DFT results

1. monoclinic BeHgCd2Te4 in Cm: hybrid DFT (HSE06) mean distance from the Be site to its 4 nearest neighbours 2.521 Å